{"formula": "Ag diffusion along the Σ3(111)[1-10] symmetric tilt GB in bcc Mo", "xc": "RPBE", "remark": "the same calculation in r2SCAN missed its lab check", "energy penalty for substitutional occupancy by Ag relative to its most stable state there [eV]": 0.00, "energy of the Ag–vacancy complex on Mo sites above the most stable Ag configuration there [eV]": 0.86, "Ag interstitial(cy) energy relative to the Ag ground-state configuration there [eV]": 1.02}
{"formula": "silver diffusion along the CSL heterointerface of Cu(111) and β-phase Si3N4(0001)", "case": "matched at 9:1 surface cells, rotated by 0°, Si3N4 strained by -0.3% and -0.3%", "xc": "r²SCAN", "remark": "this method missed its lab check; an idealized interface", "energy penalty for substitutional occupancy by Ag relative to its most stable state there [eV]": 0.00, "energy of the Ag–vacancy complex on Cu sites above the most stable Ag configuration there [eV]": 0.45, "Ag interstitial(cy) energy relative to the Ag ground-state configuration there [eV]": 0.55}